At the PBEsol level, MoNb₃Ti₄N₄ (space group I4mm) shows a S-wave velocity of the polycrystalline material of 3.406 km/s and an elastic Debye temperature θ_D of 493.9 K. According to PBEsol, Ag₄Rb₂Fr₂Te₃Se (space group Cm) has a S-wave velocity of the polycrystalline material of 1.582 km/s and an elastic Debye temperature θ_D of 161.7 K. According to MACE-MPA-0+D3(BJ) (machine-learned potential), CdBeGeS₂O₂ (space group C2) has a S-wave velocity of the polycrystalline material of 2.770 km/s and an elastic Debye temperature θ_D of 369.1 K. At the PBEsol level, Ni₄Pt₄Fe (space group I4/mmm) shows a S-wave velocity of the polycrystalline material of 2.589 km/s and an elastic Debye temperature θ_D of 369.9 K. According to PBEsol, HgSnS₂ (space group R3m) has a S-wave velocity of the polycrystalline material of 1.468 km/s and an elastic Debye temperature θ_D of 167.2 K. At the EAM (force field) level, Al₂MoFe₃ (space group P3m1) shows a S-wave velocity of the polycrystalline material of 2.805 km/s and an elastic Debye temperature θ_D of 392.9 K. At the PBEsol level, MgZnZr6O2 (space group Fm-3m) shows a S-wave velocity of the polycrystalline material of 1.886 km/s and an elastic Debye temperature θ_D of 246.5 K. According to r2SCAN, Ti3VRu4 (space group Im-3m) has a S-wave velocity of the polycrystalline material of 3.602 km/s, an elastic Debye temperature θ_D of 494.7 K and a density of states within about 0.4 eV of the Fermi energy of 0.756 states/eV per atom. At the MACE-MPA-0 (machine-learned potential) level, Ba₄Se₂STe (space group Pmmm) shows a S-wave velocity of the polycrystalline material of 2.181 km/s and an elastic Debye temperature θ_D of 214.6 K. According to PBEsol, AlHg₂CuSe₃S (space group Cm) has a S-wave velocity of the polycrystalline material of 1.750 km/s and an elastic Debye temperature θ_D of 203.5 K. At the PET-OMat-S (machine-learned potential) level, NbW3Mo6 (space group Amm2) shows a S-wave velocity of the polycrystalline material of 3.066 km/s and an elastic Debye temperature θ_D of 403.6 K. According to EAM (force field), Al₈NiCo₃ (space group Pm-3m) has a S-wave velocity of the polycrystalline material of 3.155 km/s and an elastic Debye temperature θ_D of 428.8 K. According to PET-MAD-S 1.6 (machine-learned potential), Zn₄Au₄Ca₂SrBa (space group C2/m) has a S-wave velocity of the polycrystalline material of 1.406 km/s and an elastic Debye temperature θ_D of 162.6 K. According to PET-MAD-S 1.6 (machine-learned potential), HfTi2Te3H6 (space group Cm) has a S-wave velocity of the polycrystalline material of 2.208 km/s and an elastic Debye temperature θ_D of 311.5 K. According to PET-OMat-S (machine-learned potential), Au₂PtPdCa₄P₄ (space group Imm2) has a S-wave velocity of the polycrystalline material of 2.181 km/s and an elastic Debye temperature θ_D of 264.4 K. At the PET-OMAD-S (machine-learned potential) level, In₆Se₃S (space group Pm) shows a S-wave velocity of the polycrystalline material of 1.609 km/s and an elastic Debye temperature θ_D of 183.1 K. At the PBEsol level, SnZnCs₂ (space group Cmcm) shows a S-wave velocity of the polycrystalline material of 1.033 km/s and an elastic Debye temperature θ_D of 99.46 K. At the PBEsol level, Li₂Rb₃I₅ (space group Immm) shows a S-wave velocity of the polycrystalline material of 1.351 km/s and an elastic Debye temperature θ_D of 134.7 K. At the PBEsol level, InAl₂RhMg₂ (space group C2/m) shows a S-wave velocity of the polycrystalline material of 3.097 km/s and an elastic Debye temperature θ_D of 392.0 K. According to MACE-MPA-0 (machine-learned potential), PdAgNi₂Ti₈ (space group I4/mmm) has a S-wave velocity of the polycrystalline material of 2.808 km/s and an elastic Debye temperature θ_D of 375.2 K. According to HSE06, In₂TlSc₃Te₆ (space group C2/m) has a S-wave velocity of the polycrystalline material of 1.922 km/s and an elastic Debye temperature θ_D of 201.3 K. At the PBEsol level, AlCoGe (space group P4/nmm) shows a S-wave velocity of the polycrystalline material of 3.358 km/s and an elastic Debye temperature θ_D of 463.6 K. At the PET-OMat-S (machine-learned potential) level, Al₂Pt₃Ni₅ (space group Pm) shows a S-wave velocity of the polycrystalline material of 2.288 km/s and an elastic Debye temperature θ_D of 327.5 K. At the PBEsol level, Ga₂MnSO₃ (space group P1) (remark: not the ground state) shows a S-wave velocity of the polycrystalline material of 2.565 km/s and an elastic Debye temperature θ_D of 348.0 K. At the PET-OMat-S (machine-learned potential) level, Cd₂Si₂AsN₃ (space group C2) (remark: doubtful: it relaxed to a cell whose proportions differ from the given one's by over 8%) shows a S-wave velocity of the polycrystalline material of 2.863 km/s and an elastic Debye temperature θ_D of 378.6 K. According to PBEsol, Si₂Se₃O (space group C2) has a S-wave velocity of the polycrystalline material of 2.322 km/s and an elastic Debye temperature θ_D of 267.4 K. At the SG4 level, Ba₂CN₂BrCl (space group Cm) shows a S-wave velocity of the polycrystalline material of 1.662 km/s and an elastic Debye temperature θ_D of 190.3 K. At the PBEsol level, ScTaO₄ (scandium orthotantalate) (space group P2₁/c) shows a S-wave velocity of the polycrystalline material of 3.857 km/s and an elastic Debye temperature θ_D of 562.9 K. According to PET-OMat-S (machine-learned potential), NbW3Ni2Al6 (space group R3m) has a S-wave velocity of the polycrystalline material of 3.507 km/s and an elastic Debye temperature θ_D of 477.7 K. At the PBEsol level, Sn₂PbSrO₆ (space group Imm2) shows a S-wave velocity of the polycrystalline material of 2.923 km/s and an elastic Debye temperature θ_D of 410.0 K. At the PBEsol level, BaSrCaB2O6 (space group Cm) shows a S-wave velocity of the polycrystalline material of 2.962 km/s and an elastic Debye temperature θ_D of 419.9 K. According to HSE06, Zr3Se2S (space group R32) has a S-wave velocity of the polycrystalline material of 3.601 km/s and an elastic Debye temperature θ_D of 445.2 K.